Q: What does GGA-PBE give for a sheet of SnSeS (remark: doubtful)?
A: The electron affinity (EA) is 5.29 eV.

Task: estimate the revPBE result for an atomically thin sheet of molybdenum ditelluride.
Answer: electron affinity (EA) 3.74 eV

Task: estimate the rSCAN result for an atomically thin sheet of molybdenum trioxide.
Answer: electron affinity (EA) 6.98 eV

Task: estimate the HSEsol result for a sheet of InSbSeTe2 (remark: doubtful).
Answer: electron affinity (EA) 5.15 eV

Q: What does r²SCAN give for an atomically thin sheet of antimony telluride?
A: The electron affinity (EA) is 4.29 eV.

Task: estimate the GGA-PBE result for an atomically thin sheet of YNbN2Br2 (remark: doubtful).
Answer: electron affinity (EA) 5.80 eV

Q: What does WC give for an atomically thin sheet of tungsten disulfide (+1.6% biaxial strain in its plane)?
A: The electron affinity (EA) is 4.10 eV.

Q: What does r²SCAN give for a sheet of InTe?
A: The electron affinity (EA) is 3.88 eV.